{"formula": "P diffusion along the Σ13 (31-40)[0001] symmetric tilt grain boundary in hcp Ru", "xc": "PBEsol", "remark": "the same calculation in r2SCAN missed its lab check", "energy of substitutional P relative to the lowest-energy P configuration there [eV]": 0.00, "energy difference between the substitutional P–vacancy pair on Ru sites and the most stable state of P there [eV]": 1.19, "ΔE of the P interstitial or interstitialcy vs. the most stable P configuration there [eV]": 0.86}
{"formula": "P diffusion along the Cu(111)/Si-terminated 3C-SiC(111) coincidence interface", "case": "matched at 13:9 surface cells, rotated by 13.9°, SiC strained by -1.4% and -1.4%", "xc": "PBEsol", "remark": "the same calculation in r2SCAN missed its lab check; an idealized interface", "energy of substitutional P relative to the lowest-energy P configuration there [eV]": 0.00, "energy difference between the substitutional P–vacancy pair on Cu sites and the most stable state of P there [eV]": 0.94, "ΔE of the P interstitial or interstitialcy vs. the most stable P configuration there [eV]": 2.07}